Within rigid-ion Morse (force field), GeSiO4 in Fmmm is found to have an average volume per atom of 19.6 Å³ per atom.